Calculated properties

According to r2SCAN+SOC, Sr2TiGaN (space group P4/mmm) has a DOS within ~0.2 eV of E_F of 0.317 states/eV per atom, a highest spin moment of any atom of 0.943 μ_B and a maximum absolute local orbital moment of 0.025 μ_B.

At the r2SCAN+D3(BJ) level, HgNa₂Cs₂As₂ (space group R-3m) shows a mean atomic volume of 37 Å³/atom.

According to r2SCAN+D3(BJ), Bi₄S₄Br₂ICl (space group Fmm2) (remark: doubtful: the cell and its end members may not have kept one structure) has a Bi₂S₂BrI–Bi₂S₂BrCl mixing energy (Pmm2 endmembers as reference) of 6.139 meV/atom.

At the r2SCAN+rVV10 level, Pt₂Hf₃SSe₉ (space group P3m1) (-1% strain applied along the [1-100] axis) shows a mean transverse normal strain of 0.282 %.

According to PET-OMat-S (machine-learned potential), InCu₆Sb (space group P-6m2) (remark: without LO-TO splitting) has a maximum zone-center phonon frequency (no LO-TO splitting) of 217 cm-1.

According to r²SCAN, LiIrNb (space group P-62m) has a mean atomic volume of 15 Å³/atom.

At the r²SCAN level, AgSc₅Se₈ (space group F-43m) shows a harmonic average of the effective mass of holes over crystal directions of 0.681 m_e.

According to r2SCAN+D3(BJ), Ca₂RbCl₅ (space group Immm) has a mean atomic volume of 27 Å³/atom.

According to HSE06, Bi2O2S (space group P-3m1) (+1% biaxial strain in the (0001) plane) has a lowest optical-branch frequency at the BZ center (negative for an imaginary mode) of 62.85 cm-1.

According to HSE06, Co₃YB₂ (space group P6/mmm) (P = 5 GPa) has a lowest optical-branch frequency at the BZ center (negative for an imaginary mode) of 176.9 cm-1.

According to HSE06, GaB₄As₄Sb (space group Imm2) has a formation energy of 0.0 eV/atom.

At the r²SCAN level, NbTa₂K₃O₉ (space group P-3m1) shows a mean atomic volume of 13 Å³/atom.

According to GGA-PBEsol, cubic BaF₂ has a maximum zone-centre vibrational frequency of the computational cell of 317.2 cm-1.

At the HSE06 level, purple plague (Al₂Au) (-1% equibiaxial strain in (111)) shows a calculated bandgap of 0.0 eV. In experiments on unstrained Al2Au (Fm-3m), the band gap is 0 eV (a metal, no gap).

According to BLYP, Sr2Sc3InO8 (space group Cm) (remark: doubtful: it includes the strain energy of another functional's geometry) has a SrSc₂O₄–SrIn₂O₄ mixing energy (Cmcm endmembers as reference) of 9.224 meV/atom.

At the HSE06 level, SnNi₄Y (space group Cmmm) (in the YNi₄Ge lattice) shows a DOS within ~0.2 eV of E_F of 0.452 states/eV per atom.

At the GGA-PBEsol level, NbAl3 (space group Pm-3m) shows a mean atomic volume of 16 Å³/atom.

At the LDA level, SiC (space group Pnnm) (at 3 GPa) shows a calculated bandgap of 0.2 eV. In the lab, SiC (α (hexagonal), P63mc) at ambient pressure shows a band gap of 3.1 eV.

According to GGA-PBEsol, Li4BaBi2 (space group R-3m) has a CBM effective mass of 0.35 m_e.

According to GGA-PBEsol, TiCoMo (space group Imma) has a formation energy of -0.1 eV/atom.

According to LDA, NiCo₂Ru₂ (space group P2/m) has a magnetic moment per atom of 0.7 μB per atom.

According to r²SCAN, LaBaNO (space group R3m) (+0.5% equibiaxial strain in (10-10)) (remark: without LO-TO splitting) has a maximum zone-center phonon frequency (no LO-TO splitting) of 451 cm-1.

At the TM level, Ru₂HfZr (space group Fm-3m) shows a formation energy of -0.7 eV/atom.

According to HSE06, Cd₄MgTe₂Se₃ (space group P1) has a calculated bandgap of 1.8 eV.

According to HSE06, SnGaCo₂Fe₈ (space group I4/mmm) (remark: doubtful: it relaxed to a cell whose proportions differ from the given one's by over 8%) has a mean atomic volume of 13 Å³/atom.

At the GGA-PBEsol level, PdNiTi₄ (space group P4/mmm) shows a lowest optical-branch frequency at the BZ center (negative for an imaginary mode) of 111.2 cm-1.

At the r²SCAN level, NaAg2ScCl6 (space group R-3) (+2% uniaxial strain along [1-100]) (remark: without LO-TO splitting) shows a maximum zone-center phonon frequency (no LO-TO splitting) of 283 cm-1.

According to DD-r2SCANH+SOC, Ga₃Ca₃Ge₂SbO₁₄ (space group P321) has a calculated bandgap of 6.7 eV.

At the HSEsol level, Mo₅Ti₃ (space group C2) shows a DOS within ~0.2 eV of E_F of 0.641 states/eV per atom.

At the r2SCAN+D3(BJ)-ATM level, MgTaPt2 (space group P4/mmm) shows a mean atomic volume of 16 Å³/atom.

At the MACE-MPA-0 (machine-learned potential) level, Sn5Ge2Si3 (space group Imm2) shows a formation energy of 0.1 eV/atom.

According to r²SCAN, AuCu₂AsSe₄ (space group I-42m) has a mean atomic volume of 23 Å³/atom.